DFT results

| formula | space group | case | method | remark | result |
|---|---|---|---|---|---|
| Ti5SiN8 | I-4 | - | AM05 | - | hole mass (harmonic mean over directions) 1.575 m_e |
| MgZn2O3 | Cc | -3% uniaxial strain along [001] | DFT-PBEsol | - | hole mass (harmonic mean over directions) 0.753 m_e; energy relative to the unstrained cell 3.931 meV/atom; uniaxial stress, positive in tension -3.363 GPa |
| WMoO6 | - | 2D form | GLLB-SC | - | hole mass (harmonic mean over directions) 1.345 m_e |
| Hf3ZrO8 | P-4m2 | - | r2SCAN+rVV10 | doubtful | hole mass (harmonic mean over directions) 1.230 m_e |